Simulation summary

At the HSE06 hybrid DFT level, the Ag2MgGeO4(100) surface [I-4, tetragonal] (O-terminated, with O and Ag2MgGe beneath, from the bulk band edges) shows an electron affinity (EA) of 5.57 eV.
At the r2SCAN meta-GGA level, the monoclinic double perovskite Sr2InNbO6(001) surface (O-terminated, with 2 Sr beneath, from the bulk band edges) shows an electron affinity (EA) of 0.29 eV.
According to r2SCAN meta-GGA, the Sm2OS2(100) surface [P21/c, monoclinic] (S-terminated, with Sm beneath, from the bulk band edges) (remark: 4f levels left out) has an electron affinity (EA) of 2.39 eV.
At the HSE06 hybrid DFT level, the double perovskite Ca2ScSbO6(001) surface (terminated by 2 O, with ScSb beneath, from the bulk band edges) shows an electron affinity (EA) of 1.48 eV.
At the r2SCAN meta-GGA level, a (010) slab of lithium sodium carbonate (NaLiCO3) [P1, triclinic] (Li-terminated, with Li and O beneath, from the bulk band edges) shows an electron affinity (EA) of -0.03 eV.
At the HSE06 hybrid DFT level, the MgFeCrO4(101) surface [Imma, orthorhombic] (terminated by a half layer of Fe, with Mg beneath, from the bulk band edges) shows an electron affinity (EA) of 2.00 eV.
According to HSE06 hybrid DFT, the (201) surface of BiSbS3 [Pnma] (ending in S over Bi, from the bulk band edges) has an electron affinity (EA) of 4.19 eV.
At the HSE06 hybrid DFT level, the (001) surface of C4H3KN2O4 [C2/c] (ending in O over K, from the bulk band edges) shows an electron affinity (EA) of 2.19 eV.
At the HSE06 hybrid DFT level, the Cu2ZnSnSeS3(11-1) surface [P1, triclinic] (Se-terminated, with CuZn beneath, from the bulk band edges) shows an electron affinity (EA) of 5.11 eV.
At the HSE06 hybrid DFT level, the (112) surface of Ti2Pt2GaSb [I-42d] (ending in GaSb over 2 Pt, from the bulk band edges) shows an electron affinity (EA) of 3.80 eV.
At the r2SCAN meta-GGA level, the (11-20) surface of ZnP2N4 [R-3] (ending in ZnP2 over 6 N, from the bulk band edges) shows an electron affinity (EA) of 1.53 eV.
According to r2SCAN meta-GGA, the Ge3(PO4)F3(10-10) surface [R3, rhombohedral] (terminated by a half layer of F, with Ge (out of GeF), GeO (out of Ge2O) and O beneath, from the bulk band edges) has an electron affinity (EA) of 2.50 eV.
According to HSE06 hybrid DFT, a (001) slab of lithium tetrabromogallate (LiGaBr4) [P21/c, monoclinic] (Br-terminated, with Br and Li beneath, from the bulk band edges) has an electron affinity (EA) of 3.14 eV.
At the HSE06 hybrid DFT level, the manganese aluminate spinel(110) surface [Fd-3m, cubic] (terminated by a half layer of Al, with O beneath, from the bulk band edges) shows an electron affinity (EA) of 1.76 eV.
According to HSE06 hybrid DFT, the Rb2CuBr3(001) surface [Pnma, orthorhombic] (Rb-terminated, with Br beneath, from the bulk band edges) has an electron affinity (EA) of 0.47 eV.
At the r2SCAN meta-GGA level, a (001) slab of BST50 (BaSrTi2O6) [P4/mmm, tetragonal] (BaO-terminated, with TiO2 beneath, from the bulk band edges) shows an electron affinity (EA) of 0.77 eV.